1. Zr2NbVC2N2 (P2/m, no. 10), 2/2 superlattice: TPSS calculated band gap E_g 0.00 eV
2. MgIrRuCoC (Pmm2, no. 25), 4/4 superlattice: HSE03 calculated band gap E_g 0.00 eV
3. Nb2Mo2C3 (R3m, no. 160), 4/4 superlattice: hybrid DFT (HSE06) calculated band gap E_g 0.00 eV
4. ZrTiSe2S2 (Pm), 1 + 1 superlattice: TM (remark: doubtful: the gap is so narrow that the bands may be crossed or inverted) calculated band gap E_g 0.10 eV
5. PbSnTeSe (Pm, no. 6), 1/1 superlattice: MS-B86bl calculated band gap E_g 0.42 eV
6. ordered Ta0.5Nb0.5N (Pmma, no. 51), 3/3 superlattice: hybrid DFT (HSE06) calculated band gap E_g 0.00 eV
7. ordered Ta0.5Nb0.5S2 (P-3m1, no. 164), 4/4 superlattice: HSE06+D3(BJ) calculated band gap E_g 0.00 eV
8. MnCoSi (P63/mmc, no. 194): hybrid DFT (HSE06) calculated band gap E_g 0.00 eV